Simulation summary

* Fe8Al [R-3], (10-10) facet, slab: large: RPBE DFT (RPBE) adsorption energy for H* -0.607 eV